DFT results

AlCu [Pm-3m], at 4 gigapascals by AM05 => computed band gap 0.0 eV [experiment: AlCu (C2/m) at ambient pressure: band gap 0 eV (metallic, no gap)]
HfZrC2 [R-3m], -1.2% biaxial strain in the (0001) plane by DFT (PBE) => near-Fermi-level density of states (DOS, window half-width ≈ 0.2 eV) 0.143 states/eV per atom
BiPb2NbO6 [Pmm2] by MACE-MPA-0 (machine-learned potential) => volume 18 Å3/atom
MgGeAs2 [P3m1] by r2SCAN meta-GGA => volume 25 Å3/atom
Cs3Rb5MnO6 [Cc] by r2SCAN meta-GGA => largest local spin magnetic moment μ_spin 2.720 μB
GaAlSb2 [R3m] by HSE06@PBE => computed lowest direct band-gap energy E_dir 1.090 eV
CuZn2O3 [Cm] by DFT (PBEsol) => average nearest-neighbor distance at the 4-coordinate Cu site 1.957 Å
ScIn3O6 [P-3m1] by MACE-MPA-0 (machine-learned potential) => volume 14 Å3/atom